Simulation summary

Task: estimate the HSE06 hybrid DFT result for a random alloy of La0.9Y0.1NbO4 [C2/c].
Answer: E_c(k ≈ (0.11, 0.01, 0.38)) − E_VBM 5.41 eV, E_c(k ≈ (0.01, 0, 0.31)) − E_VBM 5.48 eV and E_c(k ≈ (0.8, 0, −0.34)) − E_VBM 5.56 eV